Simulation summary

Calculations on Ta6CN2 (P312) (-0.8% biaxial strain parallel to (10-10)) with BLYP yield a density of states within about 0.2 eV of the Fermi energy of 0.314 states/eV per atom, an energy difference ΔE with respect to the unstrained lattice of 2.734 meV atom⁻¹ and an average in-plane stress (tensile positive) of -4.010 GPa.

Calculations on BiAs (P63/mmc) with WC (remark: doubtful) yield a density of states within about 0.2 eV of the Fermi energy of 0.349 states/eV per atom.